Crystal; Space group; System; Method; Remark; Result
La2CoHfO6; P21/c; at 300 K; r²SCAN+U; -; "κ_lat (a axis) 4.2 W/m·K; lattice thermal conductivity along the b axis 3.3 W/m·K; lattice thermal conductivity along the c axis 4.0 W/m·K"
rhombohedral Nb5Al2C3; R-3m, #166; -; DFT (r2SCAN); -; "ρa(300 K) 21 μΩ cm; resistivity ρc at room temperature 190 μΩ cm"
monoclinic CsMoO2(NO3)3; C2, #5; -; DFT (r2SCAN); -; "elastic stiffness C44 4.3 GPa; elastic stiffness C55 5.8 GPa; elastic stiffness C66 7.3 GPa; elastic stiffness C15 -3.1 GPa; elastic stiffness C25 0.1 GPa; elastic stiffness C35 -1.3 GPa"
monoclinic BaMn3(P2O7)2; P2_1/c, #14; T = 600 K; r²SCAN+U; -; "heat-carrier mean free path (median) 13 nm; median velocity of the phonons responsible for heat conduction 2.8 km s⁻¹; median τ of heat-carrying phonons 4.4 ps"
Nb3B2; P4/mbm; B 1s core level, reference: ZrB2, in space group 191; DFT (r2SCAN); -; "electron binding energy with the Fermi level taken as zero 187.05 eV; chemical shift of the core level -0.85 eV; initial-state contribution to the core-level shift -0.54 eV; core-hole screening contribution to the binding energy shift -0.30 eV"
orthorhombic ZnSb; Pbca; -; r²SCAN + SOC; The undoped crystal's own electrons and holes change the coefficient by 10 μV/K or more up to 10¹⁹ per cm³ at 600 K and up to 10¹⁹ at 900 K, and the second set's often at heavier doping and lower temperature too. Those values, of which some even have their sign reversed, hang on the gap, and on giving electrons and holes the same relaxation time. r2SCAN usually makes a gap too narrow. HSE06 gives these bands a gap of 0.57 eV; "intrinsic electron or hole concentration at room temperature 1.3e+16 cm^-3; intrinsic electron or hole concentration at 600 K 1.1e+18 cm^-3; intrinsic electron or hole concentration at 900 K 6.9e+18 cm^-3"
monoclinic MnP2S6; C2, #5; T = 600 K; r²SCAN+rVV10; -; "third-order anharmonic force in classically sampled thermal configurations as a percent of the harmonic force 23; percentage contribution of four-phonon processes to the scattering of heat-carrying phonons 10; coherences' conductivity κC as a percentage of total lattice thermal conductivity 3"
monoclinic YScGe2O7; C2, #5; T = 300 K; DFT (r2SCAN); -; "frequency at which the normalised accumulated lattice thermal conductivity for 100 nm crystallites reaches 50% 91 cm^-1; frequency at which the normalised accumulated lattice thermal conductivity for 100 nm crystallites reaches 90% 349 cm^-1"